Simulation summary

Compound; Symmetry; Case; Functional; LDA energy relative to the lower-energy structure reported for its trial [meV atom⁻¹]
rock-salt hafnium nitride; Fm-3m; compare: structure; LDA against the same structure; 16
Lu2Pd; I4/mmm; compare: structure; LDA against the same structure; 92
YIr2Si2; P4/nmm; compare: structure; LDA against the same structure; 27
ditellurium iodide; P4/nmm; compare: structure; LDA against the same structure; 50
zinc-blende HgSe; F-43m; compare: structure; LDA against the same structure; -10